Simulation summary

Task: estimate the ωB97M-V//r²SCAN+rVV10 with a CCSD(T) cluster correction result for the reaction O-H* + O-GaMe2* → (O)2GaMe* + CH4 (later ligand exchange; following O-H* + GaMe3 → O-GaMe2* + CH4; the grafted Ga is bonded to one O and one OH of the surface) on amorphous SiO2 with 4.1 OH per nm² (1.45 nm² cell) (remark: not checked against measurements; one patch of a glass that a learned potential made).
Answer: reaction energy including product desorption -0.12 eV, reaction energy to the adsorbed products, before desorption -0.24 eV and E_des of the gaseous product 0.13 eV

Q: What does PBEsol give for chemical (antisite) disorder in AlRu (#221) (long-range order parameter 0.75, where 1 is ordered and 0 random)?
A: The shortest Al–Al distance is 2.57 angstrom, the minimum Al–Ru nearest-neighbor distance is 2.44 angstrom and the shortest Ru–Ru distance is 2.44 angstrom.

Q: What does harmonic transition-state theory on RPBE//rev-vdW-DF2 give for the reaction Al(CH3)2* + WO2Cl2* → Al(CH3)2Cl* + WO2Cl* on W(110) (remark: a pose with a barely broken bond is lower; only an estimate, as no saddle converged)?
A: The log10 of the forward rate constant in s⁻¹ at 200 °C, per site at unit coverages is 10.4, the log10 of the forward rate constant in s⁻¹ at 300 °C, per site at unit coverages is 10.7 and the log10 of the forward rate constant in s⁻¹ at 400 °C, per site at unit coverages is 10.9.

Task: estimate the ωB97M-V/SMD//B3LYP-D4 with no outer waters result for [AlF₃(OH)]- in aqueous media (tetrahedral, singlet).
Answer: IAO charge on Al 1.65 e, mean IAO ligand charge ⟨q(F)⟩ -0.68 e, partial charge on the hydroxide ligand from intrinsic atomic orbital analysis -0.61 e and most positive H atomic charge (IAO) 0.399 e

Q: What does DD-PBE0 on r²SCAN geometries give for an extra Li atom in amorphous silicon oxycarbide with 9% C and no H (Fermi level at mid-gap) (remark: not checked against measurements; the glass is a bond-switching model)?
A: The most stable charge state is 1 e.

Q: What does HSE06+rVV10 on r²SCAN+rVV10 geometries give for one Sc atom on free-standing pristine monolayer 1H-MoSe2 (remark: the same calculation in r2SCAN+rVV10 missed its lab check)?
A: The penetration transition-state energy vs. free atom is -0.83 eV.

Q: What does r²SCAN+rVV10 give for Zn on free-standing 1L h-BN with a single-ring hexavacancy (remark: not checked against measurements; the atom falls into the opening, which then holds it; leaving the opening costs more)?
A: The trans-sheet penetration energy barrier measured from the as-landed position is 0.00 eV.

Task: estimate the r²SCAN-D4//ωB97X-D3(BJ) result for the CH₂F⁺ + CH₃ + 2e⁻ channel in electron ionization of gas-phase C₂H₅F (parent molecule: fluoroethane).
Answer: thermodynamic threshold (T = 0 K) 12.83 eV

Task: estimate the r²SCAN+rVV10 result for the reaction HfCp(NMe2)3 → C11H22HfN3* + H* (by C-H scission; HfCp(NMe2)3 = (cyclopentadienyl)tris(dimethylamido)hafnium) at a full inhibitor layer of acetic acid (bound by AcOH → C2H3O2* + ½ H2; 7.6 per nm²), less one molecule per cell, on bare Ru(0001) (1.57 nm² cell) (remark: not checked against measurements).
Answer: ETS − E(separated reactants) 0.74 eV, reaction barrier from the adsorbed state 1.40 eV and inhibitor-induced shift in transition-state energy (inhibited minus uninhibited surface, each at its best site) 3.79 eV

Task: estimate the r2SCAN result for an O atom (bonded to 2 In and 1 Ga at 1.85 to 2.16 Å) in amorphous In-Ga-Zn oxide (In:Ga:Zn = 2:2:1) (defect-free, quenched sample 7) (remark: such values missed their lab check; a learned potential made the glass).
Answer: C_Q(¹⁷O) 4.20 MHz and EFG tensor asymmetry 0.48

Q: What does r2SCAN give for a Zn atom (bonded to 4 O; 2.74 Å from the defect) at an O vacancy (charge +2; the missing O was bonded to 1 In and 3 Zn; nearest metals Zn at 2.0 Å, In at 2.2 Å, Zn at 2.4 Å, Zn at 2.7 Å and Zn at 3.3 Å) in non-crystalline InGaZnO₄ (remark: not checked against measurements; a learned potential made the glass; includes a lasting rearrangement of the glass; without the cell's charged background, about 0.2 eV higher per unit of positive charge; with the core hole its sign may differ)?
A: The initial-state Zn 1s core-level binding energy shift relative to the Zn average in the defect-free film is 0.12 eV and the initial-state Zn 1s core-level shift (CLS) from the same atom's binding energy in the pristine structure is 0.00 eV.

Task: estimate the HSE06 result for free-standing 2H-MoS₂ monolayer with Nb at the Mo site (remark: not checked against measurements).
Answer: E_f(q=0), references bcc Nb and bcc Mo -0.33 eV

Task: estimate the r²SCAN+rVV10 result for a polar o-phase (Pca21) HfO₂ (101) film with 8 layers of metal ions and vacuum on both sides (polar axis c, 1×2 cell, with 1 × (OH⁻ added on the positive face and H⁺ added on the negative face) per 73 Å² cell) (remark: not checked against measurements; includes the effect of the field from its faces' net charge).
Answer: excess stress per surface in the direction of the 5.01 Å cell edge (positive values tensile) -1.34 N/m, excess in-plane normal force per unit width per face perpendicular to the 5.01 Å cell edge (positive in tension) 3.52 N/m and absolute excess shear stress per surface along the 5.01 Å lattice vector 0.67 N/m

Q: What does PBEsol ΔSCF on r²SCAN+rVV10 geometries give for an O atom (bonded to 2 H, and to Rh of the surface) of intact adsorbed H2O on bare Rh(111) (coverage 1.01 per nm²)?
A: The oxygen 1s electron binding energy below the Fermi level after calibration against a single experimental peak is 533.00 eV.

Q: What does optB88-vdW//rev-vdW-DF2 give for the reaction Hacac* → acac* + H* on Si-terminated IrSi(011) (axes b < a < c) (Hacac: acetylacetone (enol), acac: acetylacetonate) (remark: the same calculation in rev-vdW-DF2 missed its lab check)?
A: The barrier height from the adsorbed reactant to the transition state is 0.42 eV and the transition-state energy relative to the gas-phase reactant is -1.28 eV.

Task: estimate the r2SCAN result for the Σ5 (740)/(810)[001] asymmetric tilt grain boundary in diamond-cubic Si (remark: not checked against measurements).
Answer: interfacial work of separation 2.85 J/m^2

Q: What does r²SCAN-D4//ωB97X-D3(BJ) give for the gas-phase dissociative ionization e⁻ + RuCp(SiH3)(CO) → Ru(SiH3)(CO)⁺ (rearranged) + Cp + 2 e⁻ (remark: not checked against measurements)?
A: The thermodynamic threshold (T = 0 K) is 11.26 eV.

Task: estimate the ωB97X-D3(BJ) result for gaseous ReI2⁺ (quintet, cation of: rhenium diiodide).
Answer: net atomic charge of rhenium in the Hirshfeld scheme 0.58 e, q_Hirshfeld per I atom 0.21 e, unpaired spin population on rhenium from Hirshfeld analysis 3.52 and unpaired spin population on each iodine from Hirshfeld analysis 0.24

Q: What does r2SCAN give for Ti2SnC MAX phase (P63/mmc) (remark: not checked against measurements)?
A: The area fraction of open FS sheets is 99 %.

Task: estimate the scalar-relativistic r²SCAN result for an isolated F⁰–Ge⁰ atom pair (lowest electronic state found, positive if the Ge end is positive).
Answer: net electric dipole at a pair distance of 1 Å -2.49 D, net electric dipole at a pair distance of 1.1 Å -2.05 D, net electric dipole at a pair distance of 1.2 Å -1.57 D, net electric dipole at a pair distance of 1.3 Å -1.03 D, net electric dipole at a pair distance of 1.4 Å -0.46 D and net electric dipole at a pair distance of 1.5 Å 0.14 D

Task: estimate the r²SCAN+rVV10 on rescaled r²SCAN geometries result for H interstitial migration in Ta (#229) (remark: the same calculation in r2SCAN missed its lab check on activation energies).
Answer: 3D migration energy barrier Em without zero-point correction 0.19 eV and energy barrier to diffusion in 3D with zero-point vibrational energy from r2SCAN 0.15 eV

Task: estimate the scalar-relativistic Hartree-Fock result for an isolated pair of neutral Rb and Pb atoms (lowest electronic state found, head-on collision, by centre-of-mass energy) (remark: not checked against measurements; lacks spin-orbit coupling, which matters here).
Answer: minimum interatomic separation R_min in a collision at 1 eV 2.596 angstrom, minimum interatomic separation R_min in a collision at 3 eV 2.362 angstrom, minimum interatomic separation R_min in a collision at 10 eV 1.974 angstrom, minimum interatomic separation R_min in a collision at 30 eV 1.619 angstrom and minimum interatomic separation R_min in a collision at 100 eV 1.266 angstrom

Q: What does optB88-vdW//rev-vdW-DF2 give for IrI₂/Ir(111) (remark: the same calculation in rev-vdW-DF2 missed its lab check)?
A: The formation energy w.r.t. Ir(s) + HI(g) + H₂(g) is -2.30 eV.

Q: What does PBE0-D3(BJ) give for the gas-phase reaction NbF5 + H2 → NbHF4 + HF?
A: The absolute value of the TS imaginary frequency is 791 1/cm, the d‡(H···H), breaking bond is 1.041 angstrom, the RTS(Nb-F) for bond breaking is 2.162 angstrom, the r‡(F···H), forming is 1.132 angstrom and the r‡(Nb···H), forming is 1.914 angstrom.